PBEsol on HSE06 geometries run on monoclinic hafnium oxide, Ba_Hf-S_O associate, charge -1, spin 1/2, on the O site with 3 Hf at a mean 2.08 Å, about C1 symmetry (remark: this charge is never the stable one) finished: summed spin population Σρ(Ba) = 0.03 electrons, summed spin population Σρ(Hf) = 0.02 electrons, summed spin population Σρ(O) = 0.44 electrons, summed spin population Σρ(S) = 0.51 electrons